gaseous BBr3(py), name: tribromo(pyridine)boron
functional: G0W0@ωB97X-D3(BJ)//ωB97X-D3(BJ)
remark: not checked against measurements
binding energy of occupied level 18 (counted from the highest, with levels of like energy grouped): 22.1 eV
binding energy of occupied level 19 (counted from the highest, with levels of like energy grouped): 23.0 eV
binding energy of occupied level 20 (counted from the highest, with levels of like energy grouped): 23.1 eV
binding energy of occupied level 21 (counted from the highest, with levels of like energy grouped): 24.2 eV
binding energy of occupied level 22 (counted from the highest, with levels of like energy grouped): 25.8 eV
binding energy of occupied level 23 (counted from the highest, with levels of like energy grouped): 26.8 eV